Calculated properties

Within G0W0@ωB97X-D3(BJ)//ωB97X-D3(BJ), gaseous HfCpF3 (name: (cyclopentadienyl)trifluorohafnium) (remark: not checked against measurements) is found to have a binding energy of occupied level 13 (counted from the highest, with levels of like energy grouped) of 35.1 eV.
gaseous Hf(SiCl3)(NMe2)3 (name: tris(dimethylamido)(trichlorosilyl)hafnium) was studied in G0W0@ωB97X-D3(BJ)//ωB97X-D3(BJ) (remark: not checked against measurements), where its binding energy of occupied level 13 (counted from the highest, with levels of like energy grouped) equals 15.4 eV, its binding energy of occupied level 14 (counted from the highest, with levels of like energy grouped) equals 15.7 eV, its binding energy of occupied level 15 (counted from the highest, with levels of like energy grouped) equals 15.7 eV, its binding energy of occupied level 16 (counted from the highest, with levels of like energy grouped) equals 16.4 eV, its binding energy of occupied level 17 (counted from the highest, with levels of like energy grouped) equals 16.6 eV and its binding energy of occupied level 18 (counted from the highest, with levels of like energy grouped) equals 20.1 eV.
gaseous MoBr(CO) (name: bromo(carbonyl)molybdenum) was studied in G0W0@ωB97X-D3(BJ)//ωB97X-D3(BJ) (remark: not checked against measurements), where its binding energy of occupied level 13 (counted from the highest, with levels of like energy grouped) equals 22.8 eV and its binding energy of occupied level 14 (counted from the highest, with levels of like energy grouped) equals 36.0 eV.
Within G0W0@ωB97X-D3(BJ)//ωB97X-D3(BJ), gaseous HfCp2(OMe) (name: bis(cyclopentadienyl)(methoxo)hafnium) (remark: not checked against measurements) is found to have a binding energy of occupied level 13 (counted from the highest, with levels of like energy grouped) of 14.9 eV, a binding energy of occupied level 14 (counted from the highest, with levels of like energy grouped) of 17.4 eV, a binding energy of occupied level 15 (counted from the highest, with levels of like energy grouped) of 17.9 eV, a binding energy of occupied level 16 (counted from the highest, with levels of like energy grouped) of 21.3 eV, a binding energy of occupied level 17 (counted from the highest, with levels of like energy grouped) of 22.4 eV and a binding energy of occupied level 18 (counted from the highest, with levels of like energy grouped) of 26.8 eV.